Relaxed structures from a DFT study of Ni substituting for Al at the Σ7 (321)[-111] symmetric tilt grain boundary in CsCl-type RuAl

They can include metastable forms and reference structures, such as a clean host or a free molecule. Learned potentials proposed many of the starting structures, and made any amorphous part.

A periodic cell (Al89NiRu90), relaxed in r2SCAN with the first 24 atoms held:
180
Lattice="8.6113 -6.4441 0 6.889 6.4441 0 0 0 24.3946" pbc="T T T"
Ru 3.424 -1.049 1.202
Ru 8.591 -1.049 1.202
Ru 13.757 -1.049 1.202
Al 6.037 -1.088 1.291
Al 11.203 -1.088 1.291
Al 7.759 5.356 1.291
Al 5.936 -0.895 22.916
Al 11.103 -0.895 22.916
Al 7.659 5.549 22.916
Ru 3.324 -0.909 22.984
Ru 8.491 -0.909 22.984
Ru 13.658 -0.909 22.984
Al 4.276 -3.051 24.081
Al 9.443 -3.051 24.081
Al 5.999 3.393 24.081
Ru 6.864 -3.088 24.207
Ru 12.03 -3.088 24.207
Ru 8.586 3.356 24.207
Al 7.646 -5.486 24.324
Al 4.201 0.958 24.324
Al 9.368 0.958 24.324
Ru 1.652 1.001 24.379
Ru 6.818 1.001 24.379
Ru 11.985 1.001 24.379
Ru 8.756 -5.134 2.077
Ru 5.311 1.311 2.077
Ru 10.478 1.311 2.077
Al 2.76 1.306 2.186
Al 7.927 1.307 2.186
Al 13.094 1.306 2.186
Ru 5.096 -2.881 2.709
Ru 10.262 -2.882 2.708
Ru 6.818 3.563 2.71
Al 7.683 -2.85 2.759
Al 4.239 3.595 2.763
Al 9.406 3.595 2.763
Ru 1.735 -0.547 3.624
Al 4.33 -0.548 3.636
Ru 6.902 -0.546 3.624
Al 9.497 -0.547 3.634
Ru 12.069 -0.546 3.624
Al 14.664 -0.548 3.639
Ru 6.956 -4.662 4.463
Al 9.546 -4.677 4.489
Ru 3.512 1.78 4.463
Al 6.102 1.769 4.49
Ru 8.679 1.782 4.465
Al 11.27 1.77 4.488
Ru 3.448 -2.384 5.182
Al 6.015 -2.389 5.167
Ru 8.613 -2.384 5.178
Al 11.179 -2.392 5.162
Ru 5.168 4.061 5.185
Al 7.736 4.055 5.169
Al 2.612 -0.081 6.014
Ru 5.197 -0.079 6.017
Al 7.78 -0.081 6.017
Ru 10.365 -0.078 6.012
Al 12.949 -0.076 6.016
Ru 6.917 6.367 6.021
Al 7.82 -4.211 6.864
Ru 10.39 -4.218 6.854
Al 4.376 2.233 6.862
Ru 6.949 2.227 6.856
Al 9.543 2.231 6.865
Ru 12.114 2.229 6.859
Al 4.313 -1.921 7.567
Ru 6.902 -1.934 7.582
Al 9.477 -1.922 7.552
Ru 12.063 -1.929 7.572
Al 6.037 4.528 7.568
Ru 8.627 4.511 7.581
Al 0.888 0.37 8.404
Ru 3.483 0.384 8.401
Al 6.063 0.368 8.399
Ru 8.661 0.376 8.41
Al 11.224 0.37 8.395
Ru 13.812 0.394 8.415
Al 11.323 -3.73 9.248
Al 6.151 -3.735 9.271
Ru 8.728 -3.721 9.29
Ru 5.285 2.704 9.278
Al 7.88 2.716 9.253
Ru 10.452 2.699 9.292
Al 2.525 -1.481 9.905
Al 7.696 -1.474 9.908
Al 12.853 -1.496 9.891
Ru 5.135 -1.489 9.979
Ru 10.311 -1.493 9.999
Ru 6.852 4.95 9.987
Al 7.838 -5.537 10.719
Al 4.397 0.917 10.715
Al 9.562 0.921 10.73
Ru 1.829 0.933 10.785
Ru 7.001 0.936 10.788
Ru 12.155 0.884 10.851
Al 9.515 -3.366 11.94
Al 6.068 3.095 11.944
Al 11.225 3.099 11.91
Ru 6.91 -3.331 12.033
Ru 3.482 3.105 11.978
Ru 8.637 3.117 12.032
Al 6.111 -0.934 12.12
Al 7.797 5.516 12.127
Ru 3.48 -0.957 12.164
Ru 8.711 -0.965 12.157
Ni 11.196 -0.952 12.187
Ru 13.704 -0.968 12.152
Ru 6.924 1.05 13.403
Ru 12.098 1.04 13.354
Ru 1.754 1.056 13.403
Al 7.772 -5.379 13.487
Al 4.317 1.091 13.473
Al 9.485 1.078 13.47
Ru 5.027 -1.326 14.265
Al 7.569 -1.314 14.346
Ru 10.155 -1.339 14.308
Ru 6.741 5.111 14.261
Al 2.405 -1.322 14.361
Al 12.705 -1.327 14.354
Ru 8.703 -3.545 14.902
Ru 5.241 2.883 14.898
Ru 10.413 2.866 14.891
Al 6.106 -3.596 14.957
Al 11.275 -3.607 14.975
Al 7.825 2.846 14.958
Al 0.834 0.537 15.821
Ru 3.431 0.537 15.808
Al 6.003 0.542 15.822
Ru 8.609 0.529 15.805
Al 11.173 0.548 15.836
Ru 13.76 0.543 15.796
Ru 6.826 -1.778 16.645
Ru 8.549 4.662 16.647
Al 4.236 -1.772 16.676
Al 9.395 -1.774 16.731
Ru 11.987 -1.775 16.652
Al 5.958 4.677 16.677
Al 7.754 -4.056 17.355
Ru 10.323 -4.066 17.376
Al 4.313 2.39 17.352
Ru 6.882 2.38 17.367
Al 9.479 2.388 17.351
Ru 12.047 2.384 17.372
Ru 8.575 -6.36 18.203
Al 2.55 0.08 18.202
Ru 5.133 0.083 18.204
Al 7.718 0.082 18.204
Ru 10.301 0.088 18.216
Al 12.887 0.086 18.202
Ru 3.381 -2.225 19.044
Al 5.952 -2.225 19.043
Al 11.118 -2.228 19.049
Ru 5.102 4.22 19.042
Al 7.674 4.218 19.043
Ru 8.543 -2.228 19.062
Ru 6.87 -4.503 19.769
Al 9.46 -4.522 19.762
Ru 3.427 1.939 19.766
Al 6.015 1.926 19.758
Ru 8.593 1.94 19.766
Al 11.183 1.93 19.763
Ru 1.675 -0.379 20.591
Al 4.266 -0.36 20.591
Ru 6.841 -0.377 20.593
Al 9.433 -0.358 20.596
Ru 12.009 -0.378 20.592
Al 14.601 -0.36 20.59
Al 4.178 3.741 21.448
Al 9.345 3.741 21.448
Ru 5.052 -2.69 21.468
Al 7.619 -2.705 21.459
Ru 10.219 -2.691 21.47
Ru 6.775 3.754 21.466
Al 2.626 1.49 22.093
Al 7.792 1.492 22.093
Al 12.958 1.49 22.094
Ru 8.635 -4.944 22.177
Ru 5.19 1.502 22.175
Ru 10.356 1.502 22.176

A periodic cell (Al89NiRu90), relaxed in r2SCAN with the first 24 atoms held:
180
Lattice="8.6113 -6.4441 0 6.889 6.4441 0 0 0 24.3946" pbc="T T T"
Ru 3.424 -1.049 1.202
Ru 8.591 -1.049 1.202
Ru 13.757 -1.049 1.202
Al 6.037 -1.088 1.291
Al 11.203 -1.088 1.291
Al 7.759 5.356 1.291
Al 5.936 -0.895 22.916
Al 11.103 -0.895 22.916
Al 7.659 5.549 22.916
Ru 3.324 -0.909 22.984
Ru 8.491 -0.909 22.984
Ru 13.658 -0.909 22.984
Al 4.276 -3.051 24.081
Al 9.443 -3.051 24.081
Al 5.999 3.393 24.081
Ru 6.864 -3.088 24.207
Ru 12.03 -3.088 24.207
Ru 8.586 3.356 24.207
Al 7.646 -5.486 24.324
Al 4.201 0.958 24.324
Al 9.368 0.958 24.324
Ru 1.652 1.001 24.379
Ru 6.818 1.001 24.379
Ru 11.985 1.001 24.379
Ru 8.759 -5.128 2.078
Ru 5.313 1.317 2.076
Ru 10.48 1.313 2.078
Al 2.763 1.312 2.188
Al 7.929 1.309 2.188
Al 13.097 1.312 2.187
Ru 5.095 -2.877 2.712
Ru 10.262 -2.876 2.714
Ru 6.817 3.568 2.711
Al 7.684 -2.843 2.768
Al 4.239 3.599 2.765
Al 9.405 3.598 2.765
Ru 1.737 -0.538 3.627
Al 4.33 -0.54 3.638
Ru 6.9 -0.54 3.629
Al 9.495 -0.542 3.642
Ru 12.068 -0.54 3.624
Al 14.665 -0.539 3.639
Ru 6.959 -4.655 4.467
Al 9.552 -4.666 4.496
Ru 3.513 1.789 4.47
Al 6.103 1.775 4.491
Ru 8.677 1.789 4.469
Al 11.27 1.777 4.492
Ru 3.447 -2.375 5.181
Al 6.016 -2.379 5.17
Ru 8.617 -2.38 5.191
Al 11.182 -2.384 5.173
Ru 5.17 4.067 5.181
Al 7.738 4.063 5.167
Al 2.623 -0.065 6.03
Ru 5.193 -0.064 6.023
Al 7.785 -0.072 6.02
Ru 10.37 -0.07 6.023
Al 12.953 -0.069 6.016
Ru 6.93 6.379 6.021
Al 7.83 -4.203 6.873
Ru 10.404 -4.214 6.876
Al 4.377 2.235 6.876
Ru 6.946 2.243 6.859
Al 9.545 2.241 6.868
Ru 12.118 2.238 6.856
Al 4.312 -1.904 7.546
Al 6.041 4.541 7.547
Ru 6.905 -1.927 7.587
Al 9.484 -1.914 7.566
Ru 12.08 -1.924 7.582
Ru 8.633 4.533 7.579
Al 0.902 0.377 8.416
Al 6.073 0.38 8.39
Ru 8.66 0.393 8.419
Al 11.234 0.382 8.401
Ru 13.826 0.393 8.41
Ru 3.517 0.406 8.5
Al 7.899 2.722 9.235
Al 6.169 -3.717 9.259
Ru 8.743 -3.732 9.308
Al 11.354 -3.706 9.285
Ru 5.305 2.702 9.302
Ru 10.473 2.738 9.286
Al 2.488 -1.484 9.911
Al 7.672 -1.473 9.905
Al 12.843 -1.462 9.906
Ru 10.286 -1.473 9.975
Ru 5.085 -1.442 9.955
Ru 6.82 4.935 9.976
Al 7.829 -5.515 10.729
Al 9.565 0.951 10.721
Ru 1.877 0.963 10.809
Ni 4.429 0.952 10.835
Ru 6.972 0.966 10.761
Ru 12.16 0.962 10.794
Al 9.469 -3.352 11.995
Al 6.002 3.054 11.994
Ru 8.604 3.096 12.042
Al 11.196 3.084 11.994
Ru 6.889 -3.318 12.051
Ru 3.487 -0.967 12.14
Al 6.088 -0.902 12.09
Ru 8.65 -0.938 12.138
Al 11.266 -0.914 12.116
Ru 3.414 3.124 12.073
Al 7.824 5.504 12.112
Ru 13.823 -0.964 12.158
Ru 1.739 1.032 13.405
Ru 6.922 1.041 13.402
Ru 12.083 1.045 13.41
Al 4.311 1.078 13.414
Al 7.742 -5.375 13.492
Al 9.479 1.063 13.491
Ru 5.023 -1.338 14.232
Ru 10.194 -1.351 14.252
Al 7.578 -1.335 14.343
Ru 6.748 5.106 14.261
Al 2.406 -1.337 14.354
Al 12.742 -1.328 14.362
Ru 8.676 -3.586 14.903
Al 11.26 -3.608 14.943
Ru 5.224 2.86 14.891
Ru 10.393 2.861 14.907
Al 6.089 -3.601 14.957
Al 7.809 2.839 14.958
Al 0.828 0.525 15.83
Ru 3.426 0.531 15.786
Al 5.992 0.528 15.811
Ru 8.586 0.53 15.807
Al 11.159 0.525 15.822
Ru 13.755 0.531 15.817
Ru 6.821 -1.787 16.641
Ru 11.987 -1.792 16.65
Ru 8.545 4.655 16.648
Al 4.233 -1.775 16.662
Al 9.397 -1.775 16.669
Al 5.953 4.664 16.67
Al 4.307 2.376 17.346
Al 7.753 -4.061 17.356
Ru 10.321 -4.067 17.365
Ru 6.873 2.374 17.368
Al 9.474 2.38 17.355
Ru 12.042 2.375 17.369
Ru 8.574 -6.37 18.207
Al 2.551 0.078 18.192
Ru 5.129 0.075 18.198
Al 7.713 0.075 18.2
Ru 10.296 0.074 18.204
Al 12.88 0.074 18.205
Ru 3.382 -2.228 19.038
Al 5.953 -2.234 19.041
Ru 8.549 -2.23 19.041
Al 11.118 -2.234 19.046
Ru 5.104 4.211 19.04
Al 7.674 4.208 19.044
Ru 6.87 -4.511 19.767
Al 9.459 -4.522 19.757
Ru 3.426 1.933 19.763
Al 6.014 1.92 19.757
Ru 8.592 1.933 19.766
Al 11.181 1.923 19.758
Ru 1.674 -0.382 20.587
Al 4.266 -0.364 20.589
Ru 6.84 -0.382 20.588
Al 9.432 -0.365 20.591
Ru 12.007 -0.382 20.591
Al 14.598 -0.367 20.592
Al 7.624 -2.705 21.446
Al 4.18 3.739 21.446
Al 9.347 3.739 21.445
Ru 5.054 -2.693 21.466
Ru 10.221 -2.694 21.468
Ru 6.777 3.75 21.467
Al 2.625 1.487 22.091
Al 7.791 1.488 22.092
Al 12.958 1.489 22.093
Ru 8.634 -4.945 22.174
Ru 5.189 1.499 22.174
Ru 10.356 1.499 22.174

A periodic cell (Al89NiRu90), relaxed in r2SCAN with the first 24 atoms held:
180
Lattice="8.6113 -6.4441 0 6.889 6.4441 0 0 0 24.3946" pbc="T T T"
Ru 3.424 -1.049 1.202
Ru 8.591 -1.049 1.202
Ru 13.757 -1.049 1.202
Al 6.037 -1.088 1.291
Al 11.203 -1.088 1.291
Al 7.759 5.356 1.291
Al 5.936 -0.895 22.916
Al 11.103 -0.895 22.916
Al 7.659 5.549 22.916
Ru 3.324 -0.909 22.984
Ru 8.491 -0.909 22.984
Ru 13.658 -0.909 22.984
Al 4.276 -3.051 24.081
Al 9.443 -3.051 24.081
Al 5.999 3.393 24.081
Ru 6.864 -3.088 24.207
Ru 12.03 -3.088 24.207
Ru 8.586 3.356 24.207
Al 7.646 -5.486 24.324
Al 4.201 0.958 24.324
Al 9.368 0.958 24.324
Ru 1.652 1.001 24.379
Ru 6.818 1.001 24.379
Ru 11.985 1.001 24.379
Ru 8.753 -5.126 2.078
Ru 5.307 1.319 2.078
Ru 10.475 1.319 2.077
Al 2.757 1.312 2.188
Al 7.923 1.314 2.186
Al 13.091 1.314 2.186
Ru 5.088 -2.873 2.714
Ru 10.254 -2.875 2.713
Ru 6.81 3.57 2.713
Al 7.677 -2.842 2.769
Al 4.232 3.602 2.767
Al 9.399 3.602 2.769
Ru 1.728 -0.536 3.629
Al 4.323 -0.536 3.64
Ru 6.894 -0.536 3.627
Al 9.489 -0.537 3.638
Ru 12.06 -0.536 3.625
Al 14.655 -0.538 3.637
Ru 6.945 -4.652 4.467
Al 9.536 -4.663 4.494
Ru 3.5 1.792 4.47
Al 6.09 1.779 4.493
Ru 8.667 1.792 4.467
Al 11.257 1.782 4.492
Ru 3.436 -2.368 5.188
Al 6.003 -2.377 5.171
Ru 8.603 -2.37 5.186
Al 11.169 -2.378 5.168
Ru 5.157 4.071 5.186
Al 7.725 4.064 5.169
Al 2.604 -0.061 6.031
Ru 5.183 -0.063 6.025
Al 7.766 -0.064 6.02
Ru 10.35 -0.065 6.019
Al 12.933 -0.065 6.017
Ru 6.907 6.379 6.016
Al 7.805 -4.195 6.867
Ru 10.376 -4.199 6.865
Al 4.359 2.242 6.877
Ru 6.929 2.245 6.861
Al 9.527 2.248 6.867
Ru 12.098 2.246 6.861
Al 4.296 -1.898 7.573
Ru 6.886 -1.913 7.586
Al 9.461 -1.9 7.569
Ru 12.051 -1.918 7.579
Al 6.016 4.541 7.565
Ru 8.609 4.528 7.582
Al 0.868 0.383 8.396
Ru 3.467 0.404 8.441
Al 6.035 0.39 8.414
Ru 8.628 0.405 8.414
Al 11.202 0.386 8.403
Ru 13.795 0.404 8.406
Al 6.138 -3.702 9.261
Ru 8.712 -3.714 9.296
Al 11.307 -3.706 9.272
Ru 5.263 2.732 9.303
Al 7.858 2.734 9.259
Ru 10.433 2.731 9.291
Al 2.481 -1.467 9.914
Al 7.653 -1.455 9.917
Al 12.816 -1.453 9.901
Ru 5.094 -1.465 9.999
Ru 10.263 -1.473 9.988
Ru 6.815 4.971 9.981
Al 7.793 -5.494 10.718
Al 9.528 0.946 10.724
Ru 1.785 0.957 10.794
Al 4.363 0.972 10.8
Ru 6.969 0.962 10.8
Ru 12.129 0.969 10.795
Al 9.468 -3.34 11.992
Ru 3.421 3.116 12.037
Al 6.005 3.068 12.021
Al 11.187 3.106 11.995
Ru 6.884 -3.317 12.061
Al 11.254 -0.921 12.126
Ru 13.81 -0.948 12.142
Ru 8.597 3.093 12.072
Al 7.807 5.509 12.128
Ru 3.461 -0.94 12.153
Al 6.061 -0.903 12.154
Ru 8.632 -0.934 12.161
Ru 6.913 1.05 13.439
Ru 12.104 1.05 13.405
Ru 1.823 1.051 13.389
Ni 4.384 1.058 13.392
Al 7.781 -5.398 13.484
Al 9.512 1.063 13.493
Al 2.415 -1.36 14.341
Ru 10.215 -1.352 14.273
Ru 5.021 -1.325 14.311
Ru 6.75 5.054 14.274
Al 7.592 -1.347 14.357
Al 12.766 -1.334 14.354
Ru 8.71 -3.6 14.891
Al 11.317 -3.606 14.925
Ru 5.278 2.838 14.893
Ru 10.443 2.87 14.908
Al 6.13 -3.617 14.958
Al 7.86 2.822 14.978
Ru 3.475 0.529 15.726
Al 0.858 0.514 15.808
Al 6.03 0.521 15.837
Ru 8.617 0.52 15.804
Al 11.189 0.52 15.825
Ru 13.784 0.52 15.811
Ru 6.844 -1.799 16.646
Ru 12.017 -1.796 16.647
Ru 8.572 4.66 16.647
Al 4.249 -1.782 16.701
Al 9.422 -1.789 16.676
Al 5.977 4.666 16.693
Al 4.325 2.369 17.347
Al 7.777 -4.07 17.352
Ru 10.349 -4.085 17.351
Ru 6.893 2.375 17.369
Al 9.493 2.375 17.356
Ru 12.063 2.368 17.372
Ru 8.598 -6.369 18.203
Al 2.57 0.074 18.193
Ru 5.138 0.076 18.202
Al 7.731 0.069 18.203
Ru 10.315 0.07 18.202
Al 12.901 0.069 18.205
Ru 3.392 -2.235 19.049
Al 5.964 -2.235 19.044
Ru 8.562 -2.239 19.038
Al 11.131 -2.24 19.04
Ru 5.115 4.208 19.047
Al 7.688 4.208 19.045
Ru 6.882 -4.514 19.766
Al 9.474 -4.524 19.754
Ru 3.437 1.931 19.763
Al 6.026 1.917 19.759
Ru 8.601 1.93 19.765
Al 11.192 1.918 19.759
Ru 1.683 -0.384 20.589
Al 4.274 -0.366 20.592
Ru 6.846 -0.385 20.588
Al 9.438 -0.369 20.589
Ru 12.015 -0.385 20.591
Al 14.609 -0.367 20.59
Al 7.63 -2.707 21.447
Al 4.184 3.736 21.449
Al 9.351 3.735 21.45
Ru 5.06 -2.697 21.47
Ru 10.227 -2.696 21.468
Ru 6.782 3.748 21.469
Al 2.63 1.487 22.091
Al 7.795 1.485 22.091
Al 12.964 1.487 22.092
Ru 8.641 -4.947 22.174
Ru 5.194 1.499 22.176
Ru 10.361 1.495 22.174

A periodic cell (Al89NiRu90), relaxed in r2SCAN with the first 24 atoms held:
180
Lattice="8.6113 -6.4441 0 6.889 6.4441 0 0 0 24.3946" pbc="T T T"
Ru 3.424 -1.049 1.202
Ru 8.591 -1.049 1.202
Ru 13.757 -1.049 1.202
Al 6.037 -1.088 1.291
Al 11.203 -1.088 1.291
Al 7.759 5.356 1.291
Al 5.936 -0.895 22.916
Al 11.103 -0.895 22.916
Al 7.659 5.549 22.916
Ru 3.324 -0.909 22.984
Ru 8.491 -0.909 22.984
Ru 13.658 -0.909 22.984
Al 4.276 -3.051 24.081
Al 9.443 -3.051 24.081
Al 5.999 3.393 24.081
Ru 6.864 -3.088 24.207
Ru 12.03 -3.088 24.207
Ru 8.586 3.356 24.207
Al 7.646 -5.486 24.324
Al 4.201 0.958 24.324
Al 9.368 0.958 24.324
Ru 1.652 1.001 24.379
Ru 6.818 1.001 24.379
Ru 11.985 1.001 24.379
Ru 8.756 -5.132 2.077
Ru 5.312 1.312 2.077
Ru 10.478 1.31 2.078
Al 2.761 1.307 2.185
Al 7.928 1.306 2.186
Al 13.095 1.307 2.186
Ru 5.096 -2.882 2.709
Ru 10.263 -2.881 2.71
Ru 6.819 3.562 2.709
Al 7.685 -2.849 2.765
Al 4.24 3.596 2.764
Al 9.407 3.595 2.763
Ru 1.737 -0.546 3.623
Al 4.332 -0.547 3.636
Ru 6.903 -0.546 3.625
Al 9.498 -0.548 3.638
Ru 12.07 -0.547 3.625
Al 14.664 -0.548 3.635
Ru 6.957 -4.663 4.464
Al 9.548 -4.674 4.49
Ru 3.513 1.781 4.463
Al 6.103 1.769 4.49
Ru 8.681 1.78 4.464
Al 11.27 1.768 4.489
Ru 3.451 -2.384 5.182
Al 6.018 -2.39 5.168
Ru 8.618 -2.383 5.187
Al 11.184 -2.391 5.168
Ru 5.172 4.061 5.183
Al 7.738 4.053 5.164
Al 2.615 -0.078 6.013
Ru 5.2 -0.08 6.018
Al 7.782 -0.081 6.017
Ru 10.366 -0.079 6.019
Al 12.949 -0.079 6.017
Ru 6.922 6.364 6.016
Al 7.821 -4.214 6.863
Ru 10.392 -4.215 6.857
Al 4.377 2.232 6.86
Ru 6.947 2.228 6.856
Al 9.544 2.231 6.864
Ru 12.113 2.229 6.856
Al 4.316 -1.921 7.569
Ru 6.906 -1.934 7.583
Al 9.484 -1.919 7.577
Ru 12.071 -1.931 7.581
Al 6.039 4.525 7.569
Ru 8.628 4.513 7.574
Al 0.891 0.367 8.4
Ru 3.485 0.383 8.401
Al 6.062 0.365 8.405
Ru 8.652 0.384 8.406
Al 11.226 0.37 8.41
Ru 13.817 0.384 8.407
Al 6.152 -3.734 9.262
Ru 8.723 -3.741 9.283
Al 11.32 -3.728 9.257
Ru 5.281 2.702 9.277
Al 7.876 2.713 9.255
Ru 10.445 2.707 9.287
Al 2.523 -1.481 9.902
Al 7.701 -1.481 9.916
Al 12.867 -1.482 9.906
Ru 5.135 -1.495 9.985
Ru 10.304 -1.489 10.001
Ru 6.853 4.953 9.986
Al 7.83 -5.526 10.722
Al 4.395 0.908 10.716
Al 9.555 0.913 10.726
Ru 1.833 0.927 10.787
Ru 7.003 0.926 10.796
Ru 12.155 0.929 10.807
Al 9.501 -3.374 11.915
Al 6.056 3.078 11.909
Al 11.218 3.072 11.939
Ru 6.906 -3.334 12.039
Ru 3.479 3.083 12.002
Ru 8.628 3.112 12.036
Al 6.112 -0.935 12.132
Al 7.805 5.512 12.141
Ru 3.483 -0.972 12.166
Ru 8.684 -0.974 12.198
Al 11.306 -0.967 12.163
Ru 13.818 -0.96 12.166
Ru 12.116 1.035 13.42
Ru 1.762 1.057 13.405
Ru 6.907 1.06 13.425
Al 7.778 -5.36 13.479
Al 4.318 1.074 13.491
Al 9.477 1.09 13.486
Ni 12.722 -1.375 14.306
Ru 5.025 -1.328 14.273
Ru 10.208 -1.303 14.299
Ru 6.706 5.12 14.292
Al 2.407 -1.311 14.368
Al 7.563 -1.316 14.377
Ru 8.691 -3.557 14.91
Al 11.295 -3.563 14.921
Ru 5.251 2.899 14.893
Ru 10.413 2.878 14.898
Al 6.108 -3.602 14.964
Al 7.828 2.853 14.965
Al 0.831 0.548 15.826
Al 5.998 0.532 15.836
Ru 8.598 0.54 15.814
Al 11.169 0.55 15.823
Ru 13.738 0.48 15.768
Ru 3.427 0.555 15.812
Ru 11.992 -1.768 16.645
Ru 8.548 4.67 16.645
Al 4.233 -1.763 16.68
Ru 6.824 -1.785 16.659
Al 9.394 -1.766 16.692
Al 5.957 4.664 16.694
Al 7.759 -4.065 17.345
Ru 10.336 -4.046 17.363
Al 4.317 2.395 17.356
Ru 6.882 2.378 17.369
Al 9.482 2.394 17.357
Ru 12.053 2.381 17.367
Ru 8.573 -6.353 18.197
Al 2.547 0.086 18.204
Ru 5.131 0.085 18.21
Al 7.719 0.081 18.208
Ru 10.306 0.077 18.204
Al 12.888 0.086 18.2
Ru 3.383 -2.224 19.041
Ru 8.546 -2.228 19.048
Ru 5.097 4.22 19.043
Al 7.678 4.219 19.043
Al 5.95 -2.226 19.052
Al 11.115 -2.229 19.061
Ru 6.87 -4.504 19.765
Al 9.46 -4.517 19.755
Ru 3.426 1.939 19.768
Al 6.017 1.928 19.76
Ru 8.594 1.937 19.765
Al 11.182 1.927 19.758
Ru 1.671 -0.374 20.589
Al 4.265 -0.361 20.593
Ru 6.841 -0.377 20.594
Al 9.434 -0.359 20.592
Ru 12.009 -0.376 20.592
Al 14.601 -0.357 20.588
Al 9.344 3.742 21.444
Ru 5.053 -2.692 21.472
Al 7.621 -2.704 21.451
Ru 10.218 -2.692 21.472
Al 4.177 3.74 21.452
Ru 6.773 3.756 21.464
Al 2.625 1.489 22.094
Al 7.793 1.494 22.094
Al 12.96 1.491 22.093
Ru 8.636 -4.942 22.176
Ru 5.191 1.501 22.176
Ru 10.357 1.502 22.176
